compound; symmetry; system; functional; remark; result
ZnSiN2; R-3m; -3% biaxial strain in the (0001) plane; DFT-PBE; without LO-TO splitting; maximum zone-center phonon frequency (no LO-TO splitting) 748 cm-1
In3GaAl2Sb6; P3m1; -; PET-OMat-S (machine-learned potential); -; mean atomic volume 33.3 Å³/atom
Cd2HgSeTe2; I-4m2; -; DFT-r2SCAN; -; mean atomic volume 33.0 Å³/atom
AgAl3; P4/mmm; -; DFT-PBE; -; "calculated density 4.679 g cm⁻³; mean NN distance 2.860 Å; length of lattice vector a 2.885 Å; unit cell dimension c 8.050 Å; mean distance between the silver site and the 12 closest atoms 2.864 Å"
MgSnAs2; P3m1; -; DFT-PBE; -; lowest optical-branch frequency at the BZ center (negative for an imaginary mode) 44.55 cm-1
Mo2Pd3; Cmcm; -; DFT-r2SCAN; doubtful: the average over energy may be far from the value at the Fermi level itself, and can even change the other way; D(E) averaged from about 0.4 eV below to about 0.4 eV above EF 0.773 states/eV per atom
MgCdZn2Se4; Cm; -; HSE06@PBE; -; calculated minimum direct band gap 2.256 eV
InGaN2; P3m1; -0.5% uniaxial strain along [11-20]; MACE-MPA-0 (machine-learned potential); -; "E_strained − E_unstrained 0.175 meV/atom; uniaxial stress (tension positive) -0.801 GPa"